Calculations on triclinic Ag2BiF8Pb (P-1) with DFT (r2SCAN) yield a calculated VBM-to-CBM gap of the insulating spin channel of 3.51 eV. Calculations on monoclinic Se3V2 (C2/c) with DFT (r2SCAN) yield a calculated VBM-to-CBM gap of the insulating spin channel of 0.96 eV. With r2SCAN+U, we obtain for rhombohedral F12K6Mn (R-3) a calculated VBM-to-CBM gap of the insulating spin channel of 3.85 eV. With r2SCAN+U, we obtain for Ce4Pu3O12 (P-1) a calculated VBM-to-CBM gap of the insulating spin channel of 4.20 eV. Calculations on Ni5GaSe8 (F-43m) with DFT (r2SCAN) yield a calculated VBM-to-CBM gap of the insulating spin channel of 0.31 eV. Calculations on monoclinic K4LiO8Pu3 (C2/m) with r2SCAN+U yield a calculated VBM-to-CBM gap of the insulating spin channel of 1.92 eV. Calculations on monoclinic NaTe6Tl3U2 (C2/m) with r2SCAN+rVV10 yield a calculated VBM-to-CBM gap of the insulating spin channel of 1.44 eV. Calculations on La2Rh2O7 (Fd-3m) with DFT (r2SCAN) yield a calculated VBM-to-CBM gap of the insulating spin channel of 1.49 eV. Calculations on tetragonal AgF4Pd (I4/mcm) with DFT (r2SCAN) yield a calculated VBM-to-CBM gap of the insulating spin channel of 1.35 eV. With DFT (r2SCAN), we obtain for orthorhombic F11Nb2Sr (Ibam) a calculated VBM-to-CBM gap of the insulating spin channel of 5.60 eV.